Computed values

hexagonal gallium nitride, zinc-indium pair ($\mathrm{Zn_{Ga}}$–$\mathrm{In_{Ga}}$), charge 0, spin 1/2, about Cs symmetry, nucleus: Ga with 4 N at 1.93 to 1.96 Å, 1.95 Å from the atom with the most spin, mean of 2 alike / DD-PBE0 on HSE06 geometries (remark: the isotropic part lacks core polarization) / Fermi contact term for ⁶⁹Ga -72.9 MHz / Ga-69 dipolar hyperfine constant A$_{dip}$ (A∥ = A$_{iso}$ + 2A_dip) 2.12 MHz